The reaction O-H* + SiH3(nBu) → O-SiH2(nBu)* + H2 (SiH3(nBu) = butylsilane) on model SiOCH: methylated a-SiO2, 2.8 Si-CH3 nm⁻², 1.4 OH nm⁻² (surface cell area 1.45 nm², p = 10 Pa) was studied in transition-state theory on optB88-vdW//r2SCAN+rVV10 (remark: not checked against measurements; one patch of a glass that a learned potential made; the slab may have a lower form), where its common logarithm of k_des in s⁻¹ for the volatile product at 250 °C equals 12.7.
Within transition-state theory on r2SCAN+rVV10, the reaction C6H5S* + H2O → PhSH + OH* at a full inhibitor layer of benzenethiol (bound by PhSH + NH2* → C6H5S* + NH3; 3.4 per nm²) on a-Si3N4 with 4.3 NH2/nm² and 4.3 NH/nm² (surface cell area 1.16 nm², p = 10 Pa) (remark: this method missed its lab check on layers' densities and losses; its edge-sharing tetrahedra may be unusually reactive; one patch of a glass that a learned potential made; the slab has a lower form) is found to have a common logarithm of k_des in s⁻¹ for the volatile product at 250 °C of 12.1 and a log10 of the reaction probability at 250 °C of -12.0.